Calculated properties

Calculations on a free-standing (111) film of 6 cation layers cut from cubic (fluorite, Fm-3m) CeO2 (1×2 cell, bare, doped with 1 Hf for Ce per 102 Å² cell, dopants in the middle layers) with one-shot HSE06 on r²SCAN+rVV10 orbitals and geometries (remark: not checked against measurements; one-shot gaps come out too wide in this compound; the k-mesh can miss a band edge) yield an E$_{vac}$ − E$_{CBM}$ averaged over both faces of 2.75 eV and a calculated E$_{g}$ (counting any surface states) of 4.39 eV.
With one-shot HSE06 on r²SCAN+rVV10 orbitals and geometries, we obtain for a free-standing (001) slab of polar orthorhombic (Pca21) HfO$_{2}$ with 6 cation layers (polar axis c, each side gains 1 H$_{2}$O for every 26 Å² cell, face names follow the film's polarization when cut) (remark: not checked against measurements; the film left that phase as it relaxed, and what it became depends on the search; sensitive to the arrangement of H; the k-mesh can miss a band edge) an electron affinity of the positive polar surface of 1.49 eV and a depth of the conduction band minimum below the vacuum level of the negative polar face of 1.96 eV.
With r²SCAN+rVV10, we obtain for an unsupported 8-cation-layer Hf$_{0.5}$Zr$_{0.5}$O$_{2}$ (210) slab cleaved from the antipolar Pbca phase (Miller indices referred to a 10.0 × 5.2 × 5.1 Å cell, alternating Hf and Zr planes, 6 H$_{2}$O adsorbed per 73 Å² cell on each surface) (remark: not checked against measurements; sensitive to the arrangement of H; the k-mesh can miss a band edge) an electron affinity from the bulk band edge for the surface with the higher vacuum level of 1.92 eV and an EA (bulk band edge, lower-vacuum-level surface) of 1.76 eV.
With one-shot HSE06 on r²SCAN+rVV10 orbitals and geometries, we obtain for a free-standing (110) film of 6 cation layers cut from rutile (P42/mnm) TiO2 (2×1 cell, bare, doped with 2 Sc for Ti and 1 O vacancy per 38 Å² cell, dopants in the outermost cation layer) (remark: not checked against measurements; one-shot gaps come out too wide in this compound; the k-mesh can miss a band edge) an E$_{vac}$ − E$_{CBM}$ at the surface near the dopants of 3.69 eV, an E$_{EA}$ at the face opposite the dopant side of 4.36 eV and a calculated E$_{g}$ (counting any surface states) of 3.89 eV.
With one-shot HSE06 on r²SCAN+rVV10 orbitals and geometries, we obtain for a free-standing fluorite-type CeO$_{2}$ (Fm-3m) nanosheet with (100) faces and 6 cation layers (1 HF adsorbed on each surface per 29 Å² cell) (remark: not checked against measurements; sensitive to the arrangement of H; one-shot gaps come out too wide in this compound; the k-mesh can miss a band edge) an E$_{vac}$ − E$_{CBM}$(bulk) averaged over both faces of 3.71 eV.
With HSE06 on r²SCAN+rVV10 geometries, we obtain for a free-standing (010) slab of polar orthorhombic (Pca21) ZrO$_{2}$ with 6 cation layers (bulk P along [001], H$_{2}$O surface density of 4 per 27 Å² on each of the two faces) (remark: not checked against measurements; some molecules are loosely bound and turn easily; sensitive to the arrangement of H; the k-mesh can miss a band edge) an E$_{vac}$ − E$_{CBM}$(bulk) averaged over both faces of 3.17 eV.